DFT results

compound  case  theory  remark  reaction energy at infinite separation of reactants and products [eV]
Ga dangling bond back-bonded to three As atoms near the Al<sub>2</sub>O<sub>3</sub>/In<sub>0.5</sub>Ga<sub>0.5</sub>As(110) interface  0.8 Å into the In0.5Ga0.5As from interface 2, the lower (110) face of In0.5Ga0.5As against Al2O3, total charge 0, reaction: Ga• + H2 → Ga-H + H  HSE  one path at one site in one model; may include a change elsewhere in the stack; not checked against measurements  1.49